acetylacetone (enol) adsorbed on AlN(10-10), with one OH on each top Al and one H on each top N, coverage 1.08 per nm², intact by r2SCAN+rVV10 (remark: the surface is metastable, as it has a lower form) => slab deformation energy 0.13 eV, molecular deformation energy on adsorption 0.02 eV, interaction energy of the deformed adsorbate and surface -0.84 eV, E_ads,nl (nonlocal dispersion part of the adsorption energy) -0.36 eV
one He atom on free-standing graphene with a four-atom hole (one C and its three neighbours) by RPBE-D3(0) on r2SCAN+rVV10 geometries (remark: r2SCAN+rVV10 missed its lab check on the few such cases measured) => physisorption energy E_phys (negative if exothermic) -0.024 eV
zinc-blende InP in F-43m, Cu on In's site, net spin 1 μB at charge -1 and 0 μB at charge -2 by HISS (remark: such values missed their lab check) => vertical emission energy for radiative electron capture at charge state -1 0.81 eV, E_abs for electron photoemission to the conduction band from q = -2 (vertical) 1.09 eV, vertical transition energy for radiative hole capture, initial charge state -2 0.64 eV, vertical hole photoionization energy of the defect in charge state -1 0.92 eV
cubic calcium fluoride (CaF2) in No. 225, substitutional potassium impurity at the calcium site (K_Ca) by DD-RSH-CAM => d_min(K–F), q = +1 2.43 Å, off-center displacement of K (charge state +1) 0.13 Å, d_min(K–F), q = 0 2.51 Å, off-center displacement of K (charge state 0) 0.06 Å, d_min(K–F), q = -1 2.56 Å, off-center displacement of K (charge state -1) 0.00 Å
sinoite (disilicon dinitride oxide), vacancy–nitrogen defect pair (Vac_O–N_O), in its lowest form at each charge by r2SCAN (remark: not checked against measurements) => relaxation volume ΔV_rel of the +1 charge state, Fermi energy at the valence band edge 8.1 Å^3, relaxation volume in charge state +1 with the Fermi level at the conduction band minimum 18.7 Å^3, ∂E^f/∂ε_biax, (001) plane, tensile ε > 0, q = +1, EF = VBM -134 meV/%, dE^f/dε under [100] uniaxial tension, charge state +1, EF = EV -34 meV/%
H diffusion along the Σ11 symmetric tilt grain boundary of fcc Au with boundary plane (113) and tilt axis [1-10] by r2SCAN (remark: this method missed its lab check) => interstitial H migration energy along [1-10] 0.20 eV, interstitial H migration energy along [33-2] 0.25 eV
θ-tantalum nitride, vacancy-mediated nickel diffusion on the tantalum sublattice, path: the lowest for long-range travel within one plane by PBEsol (remark: a rival form or path lies close; a doubtful electronic state; not checked against measurements) => migration barrier at a hydrostatic volumetric strain of -1.5% 2.994 eV, migration barrier at a hydrostatic volumetric strain of +1.5% 2.906 eV, Em at -2% biaxial (001) in-plane strain 3.275 eV, Em at +2% biaxial (001) in-plane strain 2.512 eV, lowest migration barrier over all orientations with uniaxial stress along [100] giving -1% strain 2.933 eV, lowest migration barrier over all orientations with uniaxial stress along [100] giving +1% strain 2.851 eV
ordered Hf0.5Zr0.5O2 in No. 7, fluorine–carbon defect pair (F_O–C_O), polar orthorhombic phase, Hf and Zr in alternate (001) planes, charge -2, spin 1/2, on the O site with 1 Hf and 2 Zr at a mean 2.11 Å and the O site with 2 Hf and 2 Zr at a mean 2.19 Å, about C1 symmetry, nucleus: Zr with 7 O at 2.08 to 2.22 Å, 3.31 Å from the atom with the most spin by PBEsol on HSE06 geometries => Voronoi spin population of the atom 0.145 electrons
baddeleyite-type hafnia, tin–carbon defect pair (Sn_Hf–C_O), charge +2, on the O site with 3 Hf at 2.04 to 2.14 Å, atom: O with 1 C at 1.44 Å and 2 Hf at 2.16 to 2.17 Å, 1.4 Å from the defect by r2SCAN ΔSCF (remark: such values missed their lab check) => O 1s core-level shift relative to the same site in the perfect crystal 1.80 eV, O 1s core-level binding energy shift relative to the average over O sites in the perfect crystal 1.56 eV, O 1s BE shift due to initial-state effects, relative to the same lattice site in the pristine bulk 1.62 eV, screening contribution to the O 1s binding-energy shift with respect to the corresponding site in the pristine crystal 0.18 eV
zircon-type hafnium silicate, yttrium–phosphorus defect pair (Y_Hf–P_Si), charge 0, atom: O with 1 P at 1.53 Å, 1 Hf at 2.21 Å and 1 Y at 2.43 Å, 1.5 Å from the defect by r2SCAN ΔSCF (remark: such values missed their lab check) => O 1s core-level shift relative to the perfect crystal 0.92 eV, initial-state contribution to the O 1s core-level shift relative to the perfect crystal 0.68 eV, final-state relaxation contribution to the O 1s BE shift from the perfect-lattice value 0.24 eV
α-quartz SiO2(10-10) with 7.6 vicinal silanols per nm², F atom (in F5W; bonded to W; accepting an H bond from O; one of 5 alike) of the adsorbed product of the step O-H* + WF6 → O-WF5* + HF, coverage 0.76 per nm² by HSE06 ΔSCF on r2SCAN+rVV10 geometries (remark: not checked against measurements; the product may have lower forms) => F 1s binding energy shift relative to F bonded to W in gas-phase WF6 -1.28 eV
amorphous InGaZnO4 surface model (OH coverage = 6.9 nm⁻²), band of the twist of CH2 bonded to C and N (mixed with the wag of CH2 bonded to C and N; the higher in wavenumber of 2 such; one mode per cell) at the reacting site before the step O-SiH2(NEt2)* + H2O → O-SiH2(OH)* + HNEt2 (earlier: SiH2(NEt2)2 binds at O-H and loses NEt2 as HNEt2), 1.2 nm² cell by PBEsol (remark: such values missed their lab check in r2SCAN+rVV10; one small patch, and a learned potential made the glass) => band position (harmonic approximation) 1300 cm⁻¹
an N vacancy near the interface of pseudomorphic Al0.25Ga0.75N on GaN(0001), 3.5 Å into the Al0.25Ga0.75N from interface 1, the Ga face, (0001), of GaN against Al0.25Ga0.75N, total charge +1, reaction: the N vacancy + H2 → 2 H on its cations by HSE06 (remark: one path at one site in one model; the H2 is bound to the site; not checked against measurements) => activation barrier in the forward direction 0.18 eV, ETS − EFS 1.83 eV, energy of the final state relative to the initial state -1.65 eV
amorphous In-Ga-Zn oxide (In:Ga:Zn = 2:1:2), O atom (bonded to 2 In and 2 Ga; 2.79 Å from the defect) at interstitial H (charge -1; as a hydroxyl; nearest metals In at 2.6 Å, In at 2.6 Å, Zn at 2.8 Å, In at 2.9 Å and Zn at 3.1 Å) by r2SCAN (remark: such values missed their lab check; a learned potential made the glass; it may ionize in a larger cell; metals trap two of the electrons, and in HSE06 such forms are almost never as stable as charge +1) => nuclear quadrupole coupling constant C_Q of ¹⁷O 3.88 MHz, asymmetry ηQ of the quadrupole coupling tensor 0.36
hexagonal hafnium (Hf) in No. 194, Ga replacing Hf at the I2 fault, (0001) plane, by RPBE on r2SCAN geometries (remark: not checked against measurements) => segregation energy at the site closest to the fault plane (negative = bound) -0.265 eV
tetragonal ditantalum silicide (Ta2Si) in No. 140, unsupported Ø 0.48 nm nanowire with [110] axial orientation, made, 10 atoms per repeat, as Ta6Si4 by PBEsol on rescaled r2SCAN geometries => maximum atomic magnetic moment 0.19 Bohr magnetons, min. on-site moment μ_min (negative if antiparallel to μ_max) -0.10 Bohr magnetons, net magnetic moment per 10-atom cell (sum of atomic moments) 0.12 Bohr magnetons